compound	system	method	remark	stable charge across the gap of Si0.75Ge0.25 [e]
Ge dangling bond backed by Si_2Ge, with added Cl, in the interface region of SiO2 on a strain-relaxed Si0.75Ge0.25(001) substrate	in the Si0.75Ge0.25, 0.9 Å away from interface 1	HISS	one site in one model; shallow levels aren't counted; a lower structure may be missing	0.00
Ge vacancy near the interface of HfO2/SiO2 on Si0.75Ge0.25(001) strained in-plane to Si	distance 1.7 Å into Si0.75Ge0.25 from interface 4, (001) lower face of Si0.75Ge0.25 meeting SiO2, site coordinated by 4 Si	TASK	one site in one model; shallow levels aren't counted; includes a wider rearrangement of the stack; the defect moves or rebonds away from this site	0.00
Ge on Si's site near the interface of pseudomorphic Si0.75Ge0.25 on Si(001)	2.0 Å into the Si from interface 1, at a site bonded to 4 Si	r²SCAN	one site in one model; shallow levels aren't counted	0.00